{"formula": "Mg2P2Se6", "sg": "C2/m", "xc": "r2SCAN and r2SCAN+rVV10", "max. polar LO freq. [cm⁻¹]": 459}
{"formula": "double perovskite MoNiBa2O6", "xc": "PBEsol+U", "max. polar LO freq. [cm⁻¹]": 705}
{"formula": "α-Li3Sb", "xc": "r2SCAN meta-GGA", "max. polar LO freq. [cm⁻¹]": 410}
{"formula": "AlMgGd3S7", "sg": "P63", "xc": "r2SCAN and HSE06", "max. polar LO freq. [cm⁻¹]": 496}